DFT results

Sb3Se2 in R-3m, No. 166 (biaxially strained by -1.2% in the (0001) plane) was studied in LDA, where its mean atomic volume equals 26.4 Å³/atom.

Within PBEsol, MgCeSn in I4/mmm, No. 139 is found to have a volumetric mass density of 5.964 g/cc, a nearest-neighbor distance averaged over all atoms of 3.110 angstrom, a lattice constant a of 4.426 angstrom, a lattice constant c of 16.10 angstrom and an average distance from the Ce site to its 9 nearest neighbors of 3.323 angstrom.

Within HISS, MoNbCN in P21/m (on the lattice of TiNbCN) is found to have a N(E) within ~0.2 eV of E_F of 0.273 states/eV per atom.

Within AM05+U, AgCuF6 in P312 (remark: doubtful: the cell isn't fully relaxed) is found to have a magnetic moment of 0.00 μB/atom.

Within PBEsol, Ta2W2Ti in C2/m, No. 12 (remark: without LO-TO splitting) is found to have a highest optical phonon frequency at Γ of 224 cm-1.

Within rMS-RPBEl, AlB5P5As in Pm (+1% uniaxial strain along [010]) is found to have a computed minimum direct energy gap of 0.294 eV.

Sc4PdHg in P4/mmm was studied in PBEsol, where its N(E) within ~0.2 eV of E_F equals 1.482 states/eV per atom, its modulus of rigidity (Hill average) equals 34.86 GPa, its VRH Young's modulus equals 91.19 GPa, its single-crystal elastic constant C11 equals 117.8 GPa, its single-crystal elastic constant C12 equals 56.29 GPa and its single-crystal elastic constant C13 equals 65.49 GPa.

ScNbS4 in P2/c was studied in PET-MAD-S 1.6 (machine-learned potential), where its mean atomic volume equals 20.2 Å³/atom.

CuInSSe in I212121, No. 24 was studied in WC, where its mean atomic volume equals 22.4 Å³/atom.

Within PBEsol, Ba2Al3GaTe8 in P-42m, No. 111 (remark: doubtful) is found to have an average high-frequency dielectric constant of 7.781 and a n_avg (long-wavelength limit, mean over directions) of 2.789.

MoSiB4 in P6/mmm, No. 191 was studied in r2SCAN, where its mean atomic volume equals 8.9 Å³/atom.

Y2H2SeS3 in Pm, No. 6 ([010] axis strained uniaxially by -1.5%) was studied in rVV10, where its E_strained − E_unstrained equals 1.141 meV per atom and its longitudinal stress in uniaxial tension (+) or compression (−) equals -1.106 GPa.